Q: What does DFT (PBEsol) give for the coincidence interface of Rh(111) with Al-terminated α-Al2O3(0001) (matched at 3:1 surface cells, rotated by 30°, Al2O3 strained by -2.2% and -2.2%) (remark: not checked against measurements; an idealized interface; its electronic or magnetic state is unsure)?
A: The work of separation between the interfacial Rh layer and the rest of the Rh is 5.27 J m-2.

Task: estimate the DFT (PBEsol) result for the coincidence interface of Rh(111) with Si-terminated 3C-SiC(111) (matched at 4:3 surface cells, rotated by 30°, SiC strained by 0.7% and 0.7%) (remark: not checked against measurements; an idealized interface).
Answer: work of separation between the interfacial Rh layer and the rest of the Rh 4.29 J m-2

Task: estimate the r2SCAN meta-GGA result for the coincidence interface of Rh(111) with Ti-terminated TiN(111) (matched at 16:13 surface cells, rotated by 13.9°, TiN strained by -0.4% and -0.4%) (remark: not checked against measurements; an idealized interface).
Answer: work of separation between the interfacial Rh layer and the rest of the Rh 3.40 J m-2

Task: estimate the r2SCAN meta-GGA result for the coincidence interface of Rh(111) with N-terminated WC-type TaN(0001) (matched at 16:13 surface cells, rotated by 13.9°, TaN strained by 1.5% and 1.5%) (remark: not checked against measurements; an idealized interface).
Answer: work of separation between the interfacial Rh layer and the rest of the Rh 4.37 J m-2

Q: What does DFT (PBEsol) give for the coincidence interface of Rh(111) with O-terminated α-quartz SiO2(0001) (matched at 13:4 surface cells, rotated by 13.9°, SiO2 strained by -1.5% and -1.5%) (remark: not checked against measurements; an idealized interface; the bare oxygen-rich face may have a lower form; its electronic or magnetic state is unsure; the clean interface may be only metastable)?
A: The work of separation between the interfacial Rh layer and the rest of the Rh is 5.30 J m-2.

Task: estimate the r2SCAN meta-GGA result for the coincidence interface of Rh(111) with β-Si3N4(0001) (matched at 25:3 surface cells, rotated by 30°, Si3N4 strained by 2% and 2%) (remark: not checked against measurements; an idealized interface).
Answer: work of separation between the interfacial Rh layer and the rest of the Rh 3.88 J m-2